DFT results

formula; symmetry; system; method; remark; result
LaIr2SnGe; P4/nmm; Al substituting for Ge, 1 in 8; PBEsol; -; substitution energy -0.02 eV
Ta7Mo; P4/mmm; W_Mo defect, 1 in 4; r²SCAN; -; substitution energy 0.12 eV
IrNiSi4; R-3m; Sb substituting for Si (4-fold site), 1 in 16; PBEsol; -; substitution energy 1.73 eV
In3P2As; C2; V_P^{×} defect (site 2 of 3), 36-atom cell; HSE06; doubtful: a missing or small moment may come from starting with too little spin, or none; theoretical gap between filled and empty levels 0.000 eV
Pd3Cu2; I4/mmm; -; r²SCAN; -; bulk modulus 176 GPa
Sc3Pd2In3; P-62m; (10-10) face, 6.4 Å film; r²SCAN; -; work function 3.71 eV
Ca3Cu4Si2; C2/m; -; r²SCAN; -; shortest distance between two atoms 2.350 Å
Al2SiO5; Pnnm; Cr_Si defect, 1 in 4; HSE06; -; "lattice constant a 7.806 Å; lattice constant b 7.981 Å; lattice constant c 5.592 Å; mean distance from the doped site to its 4 nearest neighbours 1.768 Å; change in volume per atom 1.922 %"